Computed values

With PBEsol, we obtain for a neutral In-on-P antisite (site 4 of 4) in In7P4As2Sb (Cm) (42-atom cell, from the pure elements) (remark: doubtful) a formation energy E_f of 2.00 eV.
With r²SCAN+D3(BJ), we obtain for the V_{Sb}⁰ defect (site 1 of 2) in ordered Ga0.5Al0.5Sb (C222) (24 atoms per supercell, pure elements as reference) a formation energy E_f of 3.57 eV.
With PBEsol, we obtain for the V_{Se}⁰ defect in Cd2GeSe4 (I-42m) (35 atoms per supercell, pure elements as reference) a formation energy E_f of 1.70 eV.
Calculations on the V_{La}⁰ defect in MgLaAu4Zn2 (R-3m) (32 atoms per supercell, pure elements as reference) with WC (remark: doubtful: it includes the strain energy of another functional's geometry) yield a formation energy E_f of 5.30 eV.
Calculations on the V_{Al}⁰ defect (site 1 of 2) in Sr3Al2Hf3O12 (R3) (40 atoms per supercell, pure elements as reference) with r2SCAN yield a formation energy E_f of 11.89 eV.
Calculations on the V_{O}⁰ defect (site 4 of 7) in Mg3CdZn3O7 (Cm) (28 atoms per supercell, pure elements as reference) with MACE-MPA-0 (machine-learned potential) yield a formation energy E_f of 3.67 eV.
With HSE06, we obtain for the Mo_{Ni}⁰ defect (site 3 of 3) in MoNi7 (P-6m2) (Mo-rich environment, 24 atoms per supercell) (remark: doubtful: it includes the strain energy of another functional's geometry) a formation energy E_f of 0.30 eV.
With PBEsol, we obtain for a neutral Na interstitial in Cs2NaVI6 (P-3m1) (30-atom cell, from the pure elements) a formation energy E_f of -1.30 eV.
Calculations on a neutral La vacancy in La2Ni2Zn (Immm) (30-atom cell, from the pure elements) with PBEsol yield a formation energy E_f of 2.14 eV.
Calculations on the V_{Se}⁰ defect (site 5 of 5) in MgZn6Se5Te2 (R3m) (42 atoms per supercell, pure elements as reference) with PET-OMat-S+D3(BJ) (machine-learned potential) yield a formation energy E_f of 3.58 eV.
Calculations on the V_{Pd}⁰ defect (5-fold site) in BaPd2GeAs (I4/mmm) (30 atoms per supercell, pure elements as reference) with r²SCAN-L (remark: doubtful: it includes the strain energy of another functional's geometry) yield a formation energy E_f of 1.32 eV.
Calculations on the Ge_{Ag}⁰ defect (site 1 of 2) in Ag2GaGeTe4 (I-4) (32 atoms per supercell, pure elements as reference) with HSE06 (remark: doubtful: it includes the strain energy of another functional's geometry) yield a formation energy E_f of 1.52 eV.